Q: What does PBE give for AlGa2BN4 (Pm)?
A: The hole effective mass (harmonic mean over directions) is 0.582 m_0.

Task: estimate the RPBE result for InAl5Sb6 (P3m1).
Answer: formation enthalpy -0.18 eV per atom

Task: estimate the LDA result for FeCoB2 (I-4m2).
Answer: net magnetic moment μ 0.37 μ_B/atom

Q: What does RPBE give for YSi2NbO8 (I-4m2)?
A: The hole effective mass (harmonic mean over directions) is 2.528 m_0.